Formula	Symmetry	System	Theory	Remark	Result
aqueous [Hf(C3H2O4)2(H2O)3] complex	-	distorted pentagonal bipyramidal, singlet, ligand bound by 4 carboxyl O; ligand, in any protonation state: malonate	B3LYP-D4/C-PCM with no outer waters	-	highest harmonic wavenumber 3823 cm-1
SiH3SiH2(ads) on O-precovered Ru(0001) with an O areal density of 5.9 × 10^14 cm⁻²	-	1.02 nm² surface supercell	rev-vdW-DF2	an adsorbate has partly split	net Bader charge on the adsorbate 0.65 e; work function change on adsorption -0.60 eV; highest harmonic wavenumber of the adsorbate 2150 cm-1
gas-phase reaction GeH3I → GeH3 + I	-	-	a collision-limit estimate on ωB97M(2)//PBE0-D3(BJ)	not checked against measurements	log10 of an upper bound on the high-pressure rate constant in s⁻¹ (200 °C) -14.3; log10 of an upper bound on the high-pressure rate constant in s⁻¹ (300 °C) -9.0; log10 of an upper bound on the high-pressure rate constant in s⁻¹ (400 °C) -5.3
wurtzite-type CoO(0001) surface with a bridging OH coverage of 5.7 nm⁻² (model of the native oxide of Co)	-	bis(ethylcyclopentadienyl)ruthenium adsorbed on a full inhibitor layer of acetic acid (bound by AcOH + OH* → C2H3O2* + H2O; 5.7 per nm²), less one molecule per cell,, 1.40 nm² supercell, gas pressure 10 Pa	transition-state theory on rev-vdW-DF2//r²SCAN+rVV10	not checked against measurements; this method nearly closes the oxide's gap; with estimated vibrations	log10 of the equilibrium fractional coverage by the intact molecule, ignoring reactions (250 °C) -8.9
diamond cubic Si	Fd-3m	interstitial Zr, charge +1, spin 3/2, about Td symmetry, nucleus: Si with 4 Si at 2.35 to 2.36 Å, 8.06 Å from the atom with the most spin, mean of 24 alike	r²SCAN on HSE06 geometries	the isotropic part lacks core polarization	isotropic ²⁹Si hyperfine coupling a -2.33 MHz; axial ²⁹Si hyperfine coupling b (A∥ = a + 2b) -0.07 MHz
additional hafnium atom in the amorphous W2N matrix	-	relaxed from the largest voids, site-averaged	PBEsol on r²SCAN geometries	not checked against measurements; a learned potential made the glass	solution energy (against bulk Hf) -1.61 eV
cubic O3SrTi	-	indium atom occupying a strontium lattice site, dopant-favourable growth limit, (Δμ_In, Δμ_Sr) = (-0.02, -4.18) eV with respect to the elements	r²SCAN with HSE06 band edges	not checked against measurements	formation energy with Fermi level at valence band top (charge +1) -1.46 eV; formation energy with Fermi level at valence band top (charge -1) 4.32 eV; formation energy with Fermi level in mid gap 0.21 eV
gas-phase dissociation SnMeF3 → SnF3 + CH3	-	-	r²SCAN-D4//ωB97X-D3(BJ)	not checked against measurements	bond dissociation energy at 0 K 2.75 eV
RhSi	P213	free-standing 1.08 nm thick (111) film, 16 atomic layers, unlike faces with the top one Rh-terminated and cut 0.81 Å above the next Si layer, 300 K, current along [1-21]	PBEsol on rescaled r²SCAN geometries	not checked against measurements	ballistic conductance per width (Fermi level shifted by -0.2 eV) 2.76 G₀/nm; ballistic conductance per width (Fermi level shifted by -0.1 eV) 3.30 G₀/nm; ballistic conductance per width (Fermi level shifted by +0.1 eV) 1.85 G₀/nm; ballistic conductance per width (Fermi level shifted by +0.2 eV) 1.24 G₀/nm
hydroxylated (101) surface of α-cristobalite SiO2, 4.9 OH nm⁻², all single silanols	-	reaction O-MoCl4* + SiH4 → O-MoHCl3* + SiH3Cl (ligand swap with a co-reactant; following O-H* + MoCl5 → O-MoCl4* + HCl; the grafted Mo is bonded to one O of the surface), surface cell area 1.63 nm²	HSE06-D3(BJ)//r²SCAN+rVV10 with a ωB97M-V cluster correction	not checked against measurements	activation barrier (from the adsorbed state) 0.65 eV; transition-state energy (relative to the separated reactants) 0.47 eV; reverse barrier (from the adsorbed products) 1.05 eV; overall barrier (largest rise from any state to a later one, desorption included) 0.65 eV
the bcc W(110) / 3.5 Cl atoms per nm² / bcc W(110) junction	-	listed from the bottom up, close-packed rows parallel	r²SCAN + Landauer transport	this method missed its lab check on sharp joins of pure metals; an idealized interface; a lower structure may exist	specific resistance 0.896 fΩ m²; mean electron reflection probability 41.8 %; Landauer conductance per area 0.4661 ×10¹⁵ S/m²
a-Al2SiO5	-	reaction Si-O + NH3 → Si-NH2 + H-O of one molecule with one Si-O bond, single representative site, bond length 1.57 Å, bond angle 162° at the leaving O, nearest neighbors 4 O for the attacked Si and 1 Si and 1 Al for the leaving O	PBE0-D3(BJ) on r²SCAN+rVV10 geometries	not checked against measurements; a learned potential made the glass; other bonds change too; the search is unsure in glasses with a metal	energy of the molecule beside the bond before it reacts (relative to the free gas and the empty glass) -1.79 eV
Si vacancy near the interface of SiO2 on 4H-SiC(11-20)	-	on the 4H-SiC side, 5.3 Å from interface 2, site with 4 C nearest neighbors	hybrid DFT (HSE06)	one site in one model; this method missed its lab check	transition level above valence band of 4H-SiC (-1/-2) 2.39 eV; transition level below conduction band of 4H-SiC (-1/-2) 0.75 eV; transition level above valence band of amorphous SiO2 (-1/-2) 4.52 eV; transition level below conduction band of amorphous SiO2 (-1/-2) 2.96 eV; transition level above valence band of 4H-SiC (-2/-3) 2.85 eV; transition level below conduction band of 4H-SiC (-2/-3) 0.28 eV
gas-phase ion-pair formation e⁻ + Ni(CO)2(NMe3) → Ni(CO)2⁻ + NMe3⁺ + e⁻	-	-	PBE0-D3(BJ)//ωB97X-D3(BJ)	not checked against measurements; the double hybrid and the other functionals disagree	thermochemical threshold energy at 0 K 7.90 eV
reaction Ir(chd)* → Ir* + chd* on Ir(111)	-	chd: 1,3-cyclohexadiene	r²SCAN+rVV10//rev-vdW-DF2	the same calculation in rev-vdW-DF2 missed its lab check; DFT didn't follow the whole path	activation barrier from the adsorbed reactant 1.05 eV
aqueous-phase H3O⁺-promoted hydrolysis of the Si–O linkage in Si(OH)F2-OH	-	3 extra explicit H2O, [etchant] = 1 M, associative pathway	LC-ωPBE-D3(BJ)/SMD//B3LYP-D4	this method missed its lab check; probably too high, as the hydronium must stay beside the bond	Gibbs energy of the product complex relative to the separated reactants (25 °C) 32.3 kJ/mol
wurtzite GaN	-	vacancy–calcium defect pair (V_N–Ca_Ga), net magnetization 0 μB (q = +2), 1 μB (q = +1)	DFT (r2SCAN)	such values missed their lab check	emission width at 0 K (electron capture at charge +2) 0.39 eV
HF-induced Ge-Ge cleavage of the SiGe model cluster GeH(SiH3)2-GeH3 in water	-	direct mechanism with no adduct intermediate, 3 additional explicit waters, etchant concentration 1 mol/L	ωB97M-V/SMD//B3LYP-D4	this method missed its lab check; ωB97M-V's barriers for Ge and SiGe are far above those from measured etch rates	gas-phase electronic part of the Gibbs energy barrier at 25 °C 151.7 kJ/mol; continuum solvation part of the Gibbs energy barrier at 25 °C -23.1 kJ/mol; zero-point part of the Gibbs energy barrier at 25 °C -7.6 kJ/mol; thermal enthalpy part of the Gibbs energy barrier at 25 °C 2.2 kJ/mol; entropic (-TΔS) part of the Gibbs energy barrier at 25 °C 47.1 kJ/mol
the gas-phase dissociative electron attachment e⁻ + SiCl3(NMe2) → SiCl3 + NMe2⁻	-	-	B2GP-PLYP-D3(BJ)//ωB97X-D3(BJ)	not checked against measurements	thermochemical threshold energy at 0 K 3.70 eV
AlNi	Pm-3m, No. 221	one P atom captured by the Ni monovacancy, P with 8 Al and 6 Ni neighbors	DFT (r2SCAN)	-	Bader charge of P -2.00 e; Bader volume of P 20.8 Å³
surface-bound SiHCH3 on silicon-terminated Mo3Si(110)	-	-	rev-vdW-DF2	some starts fell apart, so it may be short-lived	shortest bond from adsorbate Si to surface Si 2.38 Å; shortest bond from adsorbate Si to surface Mo 2.46 Å; shortest bond from adsorbate H to surface Mo 1.82 Å; C-H bond length within the adsorbate 1.10 Å; C-Si bond length within the adsorbate 1.88 Å; Si-H bond length within the adsorbate 1.72 Å
Dy-doped m-HfO2 (P21/c), 18.8 cat% Dy, with 4.69% compensating O vacancies	-	stress-free, Hf26Dy6O61 SQS supercell, one configuration	r²SCAN+rVV10	-	monoclinic angle 98.6 degrees; volume per cation site 35.35 Å³
amorphous InGaZnO4 of low density (5.24 g/cm³)	-	O atom (bonded to 2 In and 1 Ga; 3.90 Å from the defect) at an O vacancy (charge 0; the missing O was bonded to 1 Ga and 2 Zn; nearest metals Zn at 1.4 Å, Zn at 1.6 Å, Ga at 1.6 Å, Zn at 3.5 Å and Ga at 3.6 Å)	HSE06 on r²SCAN geometries	such values missed their lab check; a learned potential made the glass	quadrupole coupling C_Q of ¹⁷O 4.41 MHz
free pair of neutral silicon and tellurium atoms	-	lowest-energy state found, with respect to the isolated atoms	scalar-relativistic Hartree-Fock	not checked against measurements	interaction energy (2 Å apart) -1.344 eV
perovskite SrTiO3 with 1 Sc for Ti and 1 interstitial H in 4 formula units	-	lowest arrangement found, stress-free, space group P1, pseudocubic axes a ≤ b ≤ c	r²SCAN+rVV10	this method missed its lab check; the cell is polar, so this may be a frozen ferroelectric's response; omits the quantum motion that keeps real SrTiO3 non-polar	soft-mode frequency along a 112 cm-1; soft-mode frequency along b 68 cm-1; soft-mode frequency along c 190 cm-1; soft-mode share of the ionic permittivity along a 0.12; soft-mode share of the ionic permittivity along b 0.92; soft-mode share of the ionic permittivity along c 0.23
(31-40)-oriented 180° domain wall in GaP with the wurtzite structure	-	IDB*-type boundary kinked every 3½ cells, advancing by displacement of its kinks	DFT (PBEsol)	not checked against measurements	wall energy 265.9 mJ/m²; barrier for the whole wall to move one step 137.1 mJ/m²; change in polarization across the wall 189.0 μC/cm²
α-CaF2	-	scandium atom occupying a calcium lattice site, dopant-favourable growth limit, (Δμ_Sc, Δμ_Ca) = (0, -1.35) eV with respect to the elements	r²SCAN with HSE06 band edges	not checked against measurements	formation energy with Fermi level at valence band top (charge +1) -6.81 eV; formation energy with Fermi level at valence band top (charge 0) 0.79 eV; formation energy with Fermi level at valence band top (charge -1) 10.18 eV; formation energy with Fermi level at valence band top (charge -2) 19.18 eV; formation energy with Fermi level in mid gap -2.09 eV
O interstitial defect near the Al2O3–GaN(0001) interface	-	3.1 Å into the amorphous Al2O3 from interface 1, the Ga face, (0001), of GaN against Al2O3, bonded to 2 Al + 1 O at charge 0, bonded to 3 Al at charge -2	DFT (r2SCAN)	one site in one model; the same calculation in HSE06 missed its lab check	transition level above valence band of GaN (0/-2) 0.40 eV
silyl-transfer reaction IrCl3 + SiH4 → Ir(SiH3)Cl2 + HCl in the gas phase	-	-	transition-state theory with Eckart tunneling on PW6B95-D3(BJ)//ωB97X-D3(BJ)	not checked against measurements; in ωB97M-V at 300 °C it's limited by collisions, so only an upper bound; overstated, as the saddle lies below the reactants; strong spin-orbit coupling is left out	log10 of the rate constant in cm³ molecule⁻¹ s⁻¹ (100 °C, high-pressure limit) -9.4; log10 of the rate constant in cm³ molecule⁻¹ s⁻¹ (200 °C, high-pressure limit) -9.4; log10 of the rate constant in cm³ molecule⁻¹ s⁻¹ (300 °C, high-pressure limit) -9.5; log10 of the rate constant in cm³ molecule⁻¹ s⁻¹ (400 °C, high-pressure limit) -9.7
free pair of neutral technetium and barium atoms	-	lowest-energy state found, with respect to the isolated atoms	scalar-relativistic PBE0	not checked against measurements	interaction energy (0.8 Å apart) 655.5 eV; interaction energy (0.9 Å apart) 416.2 eV; interaction energy (1 Å apart) 266.9 eV; interaction energy (1.1 Å apart) 170.0 eV; interaction energy (1.2 Å apart) 108.9 eV; interaction energy (1.3 Å apart) 69.52 eV
gaseous SiF2(NHMe)⁻	-	singlet, anion of: difluoro(methylamido)silicon	ωB97X-D3(BJ)	-	shortest Si-F distance (center to ligand) 1.686 Å; longest Si-F distance (center to ligand) 1.697 Å; Si-N distance 1.790 Å; F-Si-F angle 95 degrees; smallest F-Si-N angle 97 degrees; largest F-Si-N angle 100 degrees
gaseous MoS2	-	name: molybdenum disulfide	ωB97X-D3(BJ)	-	Hirshfeld charge on the Mo atom 0.53 e; Hirshfeld charge on each S atom -0.26 e; Hirshfeld spin population on the Mo atom 2.00; Hirshfeld spin population on each S atom 0.00